Q: What does BLYP give for YCo2AlC in #63?
A: The density of states within about 0.4 eV of the Fermi level is 0.621 states/eV per atom.

Q: What does PBEsol give for a neutral missing Ir atom in ScIrCoB2 in #119 (25-atom cell) (remark: doubtful: the average over energy may be far from the value at the Fermi level itself, and can even change the other way)?
A: The density of states within about 0.4 eV of the Fermi level is 0.531 states/eV per atom.

Q: What does r2SCAN give for SrPdIn in #62?
A: The density of states within about 0.4 eV of the Fermi level is 0.499 states/eV per atom.

Q: What does HSE06 give for an In-on-Sn substitution in PdNi2Sn in #123 (12.5% In)?
A: The density of states within about 0.4 eV of the Fermi level is 0.521 states/eV per atom.

Task: estimate the PBEsol result for NiAgAl2 in #225.
Answer: density of states within about 0.4 eV of the Fermi level 0.264 states/eV per atom and energy of mixing from NiAl and AgAl in the Pm-3m structure 41.07 meV/atom

Task: estimate the OFR2 result for Ir6Zn3Al2Ga in #65.
Answer: density of states within about 0.4 eV of the Fermi level 0.278 states/eV per atom

Task: estimate the PBEsol result for a Ti-on-W substitution in hexagonal tungsten carbide in #187 (1 in 18).
Answer: density of states within about 0.4 eV of the Fermi level 0.258 states/eV per atom

Q: What does PBEsol give for a Rb-on-Ba substitution (site 1 of 2) in 9R-barium ruthenate in #166 (11.1% Rb)?
A: The density of states within about 0.4 eV of the Fermi level is 0.587 states/eV per atom.

Q: What does HSE06 give for a neutral Fe-on-Co antisite (8-fold site) in Fe2Co3 in #139 (25-atom cell)?
A: The density of states within about 0.4 eV of the Fermi level is 0.245 states/eV per atom, the spin polarisation near the Fermi level is -10.94 %, the net spin moment of the cell is 58.24 μB and the largest spin moment on one atom is 3.194 μB.

Q: What does rVV10 give for Co3Pt2NiSi3 in #156?
A: The density of states within about 0.4 eV of the Fermi level is 0.739 states/eV per atom.

Q: What does PBEsol give for a Ru-on-Ge substitution in Ti5Ge3 in #193 (1 in 12)?
A: The density of states within about 0.4 eV of the Fermi level is 0.835 states/eV per atom.

Task: estimate the HSE06 result for TaWAs2 in Amm2.
Answer: density of states within about 0.4 eV of the Fermi level 0.444 states/eV per atom